According to r2SCAN+U, monoclinic manganese(II) pyroarsenate [C2/c, No. 15] has a largest atomic magnetic moment of 4.23 μB, a saturation magnetisation μ_0M_s of 0.00 T and a FM stabilisation energy against the most favourable competing order of -5 meV per magnetic atom.